Computed values

Crystal, Space group, Theory, E_surf [J/m2]
hexagonal Pd4SbAs3(10-13), P-6m2, PBEsol, 0.7